compound	symmetry	method	result
Bi1 Pt7	#225	r²SCAN	interband imaginary permittivity ε″ at 0.5 eV 158; interband imaginary permittivity ε″ at 0.75 eV 116; interband imaginary permittivity ε″ at 1 eV 62; interband imaginary permittivity ε″ at 1.25 eV 41; interband imaginary permittivity ε″ at 1.5 eV 29; interband imaginary permittivity ε″ at 2 eV 23
CaMnCuAs2	I-4m2	r²SCAN	interband imaginary permittivity ε″ at 3 eV 11; interband imaginary permittivity ε″ at 5 eV 7.9
Hf1 Si1 Ta1	#139	r²SCAN	interband imaginary permittivity ε″ at 0.5 eV 38; interband imaginary permittivity ε″ at 0.75 eV 31; interband imaginary permittivity ε″ at 1 eV 30; interband imaginary permittivity ε″ at 1.25 eV 29; interband imaginary permittivity ε″ at 1.5 eV 28; interband imaginary permittivity ε″ at 2 eV 21
As2 Ir1 Sr1	#166	r²SCAN	interband imaginary permittivity ε″ at 3 eV 10; interband imaginary permittivity ε″ at 5 eV 9.8
Ge3 Hf5 N1	#193	r²SCAN	interband imaginary permittivity ε″ at 3 eV 17; interband imaginary permittivity ε″ at 5 eV 12
Ag3 Au2 Bi2	#12	r²SCAN	interband imaginary permittivity ε″ at 0.5 eV 96; interband imaginary permittivity ε″ at 0.75 eV 61; interband imaginary permittivity ε″ at 1 eV 46; interband imaginary permittivity ε″ at 1.25 eV 39; interband imaginary permittivity ε″ at 1.5 eV 34; interband imaginary permittivity ε″ at 2 eV 22
Ti2TaMo	Immm	r²SCAN	interband imaginary permittivity ε″ at 3 eV 17; interband imaginary permittivity ε″ at 5 eV 13
Co2 Ge2 Pd1	#127	r²SCAN	interband imaginary permittivity ε″ at 3 eV 11; interband imaginary permittivity ε″ at 5 eV 11
In3 Ir2 Mg3 Pt1	#189	r²SCAN	interband imaginary permittivity ε″ at 0.5 eV 79; interband imaginary permittivity ε″ at 0.75 eV 61; interband imaginary permittivity ε″ at 1 eV 36; interband imaginary permittivity ε″ at 1.25 eV 30; interband imaginary permittivity ε″ at 1.5 eV 17; interband imaginary permittivity ε″ at 2 eV 11
S4 Sc4 Se1	#12	r²SCAN	interband imaginary permittivity ε″ at 3 eV 2.7; interband imaginary permittivity ε″ at 5 eV 6.9
Ga10 La2 Rh1	#139	r²SCAN	interband imaginary permittivity ε″ at 3 eV 17; interband imaginary permittivity ε″ at 5 eV 8.3
Ge3 Hf3 Ta2	#193	r²SCAN	interband imaginary permittivity ε″ at 0.5 eV 49; interband imaginary permittivity ε″ at 0.75 eV 37; interband imaginary permittivity ε″ at 1 eV 24; interband imaginary permittivity ε″ at 1.25 eV 25; interband imaginary permittivity ε″ at 1.5 eV 24; interband imaginary permittivity ε″ at 2 eV 25
MgZrAgZn	F-43m	r²SCAN	interband imaginary permittivity ε″ at 3 eV 6.2; interband imaginary permittivity ε″ at 5 eV 9.7
As1 Cu2 La2 O2 Te1	#99	r²SCAN	interband imaginary permittivity ε″ at 3 eV 3.9; interband imaginary permittivity ε″ at 5 eV 6.0
Cu3 Ga4 Mg1 Sr2	#115	r²SCAN	interband imaginary permittivity ε″ at 3 eV 7.0; interband imaginary permittivity ε″ at 5 eV 4.8
Bi1 In2 Mg4	#63	r²SCAN	interband imaginary permittivity ε″ at 3 eV 13; interband imaginary permittivity ε″ at 5 eV 2.3
Al9 Ca3 Pd2	#71	r²SCAN	interband imaginary permittivity ε″ at 0.5 eV 33; interband imaginary permittivity ε″ at 0.75 eV 41; interband imaginary permittivity ε″ at 1 eV 39; interband imaginary permittivity ε″ at 1.25 eV 39; interband imaginary permittivity ε″ at 1.5 eV 30; interband imaginary permittivity ε″ at 2 eV 21
MgRhAl5	P4/mmm	r²SCAN	interband imaginary permittivity ε″ at 0.5 eV 32; interband imaginary permittivity ε″ at 0.75 eV 50; interband imaginary permittivity ε″ at 1 eV 41; interband imaginary permittivity ε″ at 1.25 eV 44; interband imaginary permittivity ε″ at 1.5 eV 48; interband imaginary permittivity ε″ at 2 eV 37
MgHfZr2N4	P2/m	r²SCAN	interband imaginary permittivity ε″ at 0.5 eV 6.7; interband imaginary permittivity ε″ at 0.75 eV 5.4; interband imaginary permittivity ε″ at 1 eV 2.5; interband imaginary permittivity ε″ at 1.25 eV 2.3; interband imaginary permittivity ε″ at 1.5 eV 2.5; interband imaginary permittivity ε″ at 2 eV 3.6
Sr3Cu2Ge3	Cmcm	r²SCAN	interband imaginary permittivity ε″ at 0.5 eV 24; interband imaginary permittivity ε″ at 0.75 eV 17; interband imaginary permittivity ε″ at 1 eV 14; interband imaginary permittivity ε″ at 1.25 eV 15; interband imaginary permittivity ε″ at 1.5 eV 11; interband imaginary permittivity ε″ at 2 eV 14
Ti2Pt2Ag	P4/mbm	r²SCAN	interband imaginary permittivity ε″ at 0.5 eV 57; interband imaginary permittivity ε″ at 0.75 eV 44; interband imaginary permittivity ε″ at 1 eV 32; interband imaginary permittivity ε″ at 1.25 eV 27; interband imaginary permittivity ε″ at 1.5 eV 27; interband imaginary permittivity ε″ at 2 eV 21
Y6C2ON2	C2/m	r²SCAN	interband imaginary permittivity ε″ at 0.5 eV 12; interband imaginary permittivity ε″ at 0.75 eV 7.6; interband imaginary permittivity ε″ at 1 eV 8.4; interband imaginary permittivity ε″ at 1.25 eV 9.2; interband imaginary permittivity ε″ at 1.5 eV 9.2; interband imaginary permittivity ε″ at 2 eV 7.2
Ag1 Pd1 Sc4	#216	r²SCAN	interband imaginary permittivity ε″ at 3 eV 10; interband imaginary permittivity ε″ at 5 eV 6.1
W3Mo3B4	Amm2	r²SCAN	interband imaginary permittivity ε″ at 0.5 eV 116; interband imaginary permittivity ε″ at 0.75 eV 74; interband imaginary permittivity ε″ at 1 eV 42; interband imaginary permittivity ε″ at 1.25 eV 40; interband imaginary permittivity ε″ at 1.5 eV 41; interband imaginary permittivity ε″ at 2 eV 22
As1 Ge1 P1 Sr2	#11	r²SCAN+rVV10	interband imaginary permittivity ε″ at 0.5 eV 17; interband imaginary permittivity ε″ at 0.75 eV 21; interband imaginary permittivity ε″ at 1 eV 10; interband imaginary permittivity ε″ at 1.25 eV 4.7; interband imaginary permittivity ε″ at 1.5 eV 3.7; interband imaginary permittivity ε″ at 2 eV 4.7
As2 Bi1 Ca4	#122	r²SCAN+rVV10	interband imaginary permittivity ε″ at 3 eV 11; interband imaginary permittivity ε″ at 5 eV 10
As1 C1 Hf2	#160	r²SCAN	interband imaginary permittivity ε″ at 3 eV 14; interband imaginary permittivity ε″ at 5 eV 11
Ir1 Ni6 Zn5	#71	r²SCAN	interband imaginary permittivity ε″ at 0.5 eV 83; interband imaginary permittivity ε″ at 0.75 eV 63; interband imaginary permittivity ε″ at 1 eV 65; interband imaginary permittivity ε″ at 1.25 eV 54; interband imaginary permittivity ε″ at 1.5 eV 36; interband imaginary permittivity ε″ at 2 eV 20
Ag1 Au7 Ga2 Sb2	#139	r²SCAN	interband imaginary permittivity ε″ at 0.5 eV 96; interband imaginary permittivity ε″ at 0.75 eV 65; interband imaginary permittivity ε″ at 1 eV 52; interband imaginary permittivity ε″ at 1.25 eV 39; interband imaginary permittivity ε″ at 1.5 eV 30; interband imaginary permittivity ε″ at 2 eV 16
Mo6 Rb1 Se7	#148	r²SCAN	interband imaginary permittivity ε″ at 3 eV 10; interband imaginary permittivity ε″ at 5 eV 10
Al2 Ba1 Ga2	#129	r²SCAN	interband imaginary permittivity ε″ at 3 eV 19; interband imaginary permittivity ε″ at 5 eV 4.8
Ca2 Mg1 Sn4 Zn3	#115	r²SCAN	interband imaginary permittivity ε″ at 0.5 eV 22; interband imaginary permittivity ε″ at 0.75 eV 14; interband imaginary permittivity ε″ at 1 eV 12; interband imaginary permittivity ε″ at 1.25 eV 10; interband imaginary permittivity ε″ at 1.5 eV 17; interband imaginary permittivity ε″ at 2 eV 24